Simulation summary

| crystal | theory | remark | result |
|---|---|---|---|
| the reaction CH3O* → CH3* + O* on Ir(211) | optB88-vdW//rev-vdW-DF2 | the same calculation in rev-vdW-DF2 missed its lab check | activation barrier from the adsorbed reactant 1.47 eV |
| dissociation of adsorbed BH2F into adsorbed BHF and H on Mo(110) | RPBE//rev-vdW-DF2 | the top lies below the separated reactants or products | activation barrier from the adsorbed reactant -0.05 eV; energy of the transition state relative to the gas-phase reactant -1.53 eV |
| reaction AlH(CH3)Cl(a) → AlH(CH3)(a) + Cl(a) on Al-terminated γ-TiAl(110) | r2SCAN+rVV10//rev-vdW-DF2 | the same calculation in rev-vdW-DF2 missed its lab check; the slab's lower magnetic state isn't used | activation barrier from the adsorbed reactant 0.28 eV; energy of the transition state relative to the gas-phase reactant -1.72 eV |
| the reaction Al(CH3)Cl* → AlCl* + CH3* on Al-terminated RuAl(100) | r2SCAN+rVV10//rev-vdW-DF2 | the same calculation in rev-vdW-DF2 missed its lab check | activation barrier from the adsorbed reactant 1.03 eV |